First-principles data

r2SCAN-D4//PBE0-D3(BJ) gives the gas-phase reaction ReCp(CO)2(PEt3) → ReCp(CO)(PEt3) + CO (remark: not checked against measurements) a bond-breaking enthalpy at 298 K of 322.7 kJ mol⁻¹.
CCSD(T)//PBE0-D3(BJ) gives the gas-phase reaction SnMe3(dmae) → SnMe3 + dmae (dmae: 2-dimethylaminoethoxo) (remark: not checked against measurements) a bond-breaking enthalpy at 298 K of 367.4 kJ mol⁻¹.
r2SCAN-D4//PBE0-D3(BJ) predicts that the gas-phase reaction GeCl2(OiPr)2 → GeCl(OiPr)2 + Cl has a bond-breaking enthalpy at 298 K of 380.1 kJ mol⁻¹.
PBE0-D3(BJ) predicts that the gas-phase reaction Ta(NEt)(NEt2)3 → Ta(NEt)(NEt2)2 + NEt2 (remark: not checked against measurements) has a bond-breaking enthalpy at 298 K of 368.6 kJ mol⁻¹ and a reaction entropy ΔS_r (298 K, 1 bar) of 215 J/(mol K).
ωB97M(2)//PBE0-D3(BJ) gives the gas-phase reaction Ca(OMe)2 → Ca(OMe) + OMe (remark: not checked against measurements) a bond-breaking enthalpy at 298 K of 388.5 kJ mol⁻¹.
CCSD(T)//PBE0-D3(BJ) gives the gas-phase reaction GeEtCl3 → GeCl3 + Et a bond-breaking enthalpy at 298 K of 328.8 kJ mol⁻¹.
CCSD(T)//PBE0-D3(BJ) gives the gas-phase reaction In(OMe)3 → In(OMe)2 + OMe (remark: not checked against measurements) a bond-breaking enthalpy at 298 K of 286.1 kJ mol⁻¹.
ωB97M-V//PBE0-D3(BJ) gives the gas-phase reaction Sn(hmds)2 → Sn(hmds) + hmds (hmds: bis(trimethylsilyl)amido) (remark: not checked against measurements) a bond-breaking enthalpy at 298 K of 329.2 kJ mol⁻¹, a reaction free energy at 298 K and 1 bar of 256 kJ mol⁻¹, a reaction free energy at 500 K and 1 bar of 205 kJ mol⁻¹ and a reaction free energy at 700 K and 1 bar of 154 kJ mol⁻¹.
ωB97M(2)//PBE0-D3(BJ) gives the gas-phase reaction SnCl4(thf) → SnCl4 + THF (thf: tetrahydrofuran) (remark: not checked against measurements) a bond-breaking enthalpy at 298 K of 53.5 kJ mol⁻¹.
CCSD(T)//PBE0-D3(BJ) gives the gas-phase reaction AlMe2F → AlMe2 + F (remark: not checked against measurements) a bond-breaking enthalpy at 298 K of 672.9 kJ mol⁻¹.
r2SCAN-D4//PBE0-D3(BJ) predicts that the gas-phase reaction SnF3 → SnF2 + F has a bond-breaking enthalpy at 298 K of 275.3 kJ mol⁻¹.
CCSD(T)//PBE0-D3(BJ) predicts that the gas-phase reaction InMe2(vinyl) → InMe2 + vinyl (remark: not checked against measurements) has a bond-breaking enthalpy at 298 K of 302.4 kJ mol⁻¹.
PBE0-D3(BJ) predicts that the gas-phase reaction ScCp3 → ScCp2 + Cp (remark: not checked against measurements) has a bond-breaking enthalpy at 298 K of 288.8 kJ mol⁻¹ and a reaction entropy ΔS_r (298 K, 1 bar) of 233 J/(mol K).
PBE0-D3(BJ) predicts that the gas-phase reaction IrCp(CO)(CNMe) → IrCp(CNMe) + CO (CNMe: methyl isocyanide) (remark: not checked against measurements; a ground state's spin is unsure) has a bond-breaking enthalpy at 298 K of 302.6 kJ mol⁻¹ and a reaction entropy ΔS_r (298 K, 1 bar) of 180 J/(mol K).
CCSD(T)//PBE0-D3(BJ) gives the gas-phase reaction SiH2(OH2) → SiH2 + H2O (remark: not checked against measurements) a bond-breaking enthalpy at 298 K of 54.5 kJ mol⁻¹.
ωB97M(2)//PBE0-D3(BJ) predicts that the gas-phase reaction Ge(guan)2 → Ge(guan) + guan (guan: N,N'-diisopropyl-2-dimethylamidoguanidinato) (remark: not checked against measurements) has a bond-breaking enthalpy at 298 K of 299.3 kJ mol⁻¹.
ωB97M(2)//PBE0-D3(BJ) gives the gas-phase reaction BMe2(NH2) → BMe2 + NH2 (remark: not checked against measurements) a bond-breaking enthalpy at 298 K of 576.0 kJ mol⁻¹.
PBE0-D3(BJ) gives the gas-phase reaction MoCl2(OiPr)3 → MoCl2(OiPr)2 + OiPr (remark: not checked against measurements) a bond-breaking enthalpy at 298 K of 264.3 kJ mol⁻¹ and a reaction entropy ΔS_r (298 K, 1 bar) of 200 J/(mol K).
CCSD(T)//PBE0-D3(BJ) predicts that the gas-phase reaction SbMe2(NHMe) → SbMe2 + NHMe (remark: not checked against measurements) has a bond-breaking enthalpy at 298 K of 248.3 kJ mol⁻¹.
PBE0-D3(BJ) predicts that the gas-phase reaction GeCl3(StBu) → GeCl3 + StBu (remark: not checked against measurements) has a bond-breaking enthalpy at 298 K of 292.7 kJ mol⁻¹ and a reaction entropy ΔS_r (298 K, 1 bar) of 184 J/(mol K).
PBE0-D3(BJ) predicts that the gas-phase reaction RuBr3 → RuBr2 + Br (remark: not checked against measurements; spin-orbit coupling is treated only roughly) has a bond-breaking enthalpy at 298 K of 201.0 kJ mol⁻¹ and a reaction entropy ΔS_r (298 K, 1 bar) of 105 J/(mol K).
r2SCAN-D4//PBE0-D3(BJ) predicts that the gas-phase reaction YCp2Br → YCp2 + Br (remark: not checked against measurements) has a bond-breaking enthalpy at 298 K of 473.4 kJ mol⁻¹.
CCSD(T)//PBE0-D3(BJ) predicts that the gas-phase reaction ZnMe2(py) → ZnMe2 + pyridine (py: pyridine) (remark: not checked against measurements) has a bond-breaking enthalpy at 298 K of 44.4 kJ mol⁻¹.
PBE0-D3(BJ) gives the gas-phase reaction ReO3(OiPr) → ReO3 + OiPr (remark: not checked against measurements) a bond-breaking enthalpy at 298 K of 406.2 kJ mol⁻¹ and a reaction entropy ΔS_r (298 K, 1 bar) of 182 J/(mol K).
r2SCAN-D4//PBE0-D3(BJ) gives the gas-phase reaction SiH3Me → SiH2Me + H a bond-breaking enthalpy at 298 K of 369.2 kJ mol⁻¹.
ωB97M(2)//PBE0-D3(BJ) gives the gas-phase reaction ZrPh(NMe2)3 → Zr(NMe2)3 + Ph (remark: not checked against measurements) a bond-breaking enthalpy at 298 K of 363.0 kJ mol⁻¹.
CCSD(T)//PBE0-D3(BJ) predicts that the gas-phase reaction AlEt3(PH3) → AlEt3 + PH3 has a bond-breaking enthalpy at 298 K of 44.9 kJ mol⁻¹.
ωB97M-V//PBE0-D3(BJ) predicts that the gas-phase reaction WCl → W + Cl (remark: a ground state's spin is unsure) has a bond-breaking enthalpy at 298 K of 413.1 kJ mol⁻¹, a reaction free energy at 298 K and 1 bar of 387 kJ mol⁻¹, a reaction free energy at 500 K and 1 bar of 368 kJ mol⁻¹ and a reaction free energy at 700 K and 1 bar of 350 kJ mol⁻¹.
ωB97M(2)//PBE0-D3(BJ) predicts that the gas-phase reaction In(NH2) → In + NH2 (remark: not checked against measurements; spin-orbit coupling is treated only roughly) has a bond-breaking enthalpy at 298 K of 303.1 kJ mol⁻¹.
r2SCAN-D4//PBE0-D3(BJ) gives the gas-phase reaction Ni(CO)3(N2) → Ni(CO)3 + N2 (remark: this method missed its lab check) a bond-breaking enthalpy at 298 K of 50.6 kJ mol⁻¹.
ωB97M(2)//PBE0-D3(BJ) gives the gas-phase reaction MoCl5(NHMe2) → MoCl5 + HNMe2 (remark: this method missed its lab check) a bond-breaking enthalpy at 298 K of 123.9 kJ mol⁻¹.
r2SCAN-D4//PBE0-D3(BJ) predicts that the gas-phase reaction SnH2(NHMe2) → SnH2 + HNMe2 (remark: not checked against measurements) has a bond-breaking enthalpy at 298 K of 111.5 kJ mol⁻¹.